Within DFT-PBEsol, orthorhombic Li2TiO3 in Immm (+1.12% [001]/[100] shear strain) is found to have a ⟨d_NN⟩ of 1.971 Å, a minimum first-shell coordination distance d_min of O of 1.962 Å and a d_max from O to its first coordination shell of 2.192 Å.
Within DFT-PBE, rhombohedral BiGaO3 in R-3c (with the lattice vectors of InGaO3) is found to have a ⟨d_NN⟩ of 2.025 Å and a mean distance between the bismuth site and the 3 closest atoms of 2.311 Å.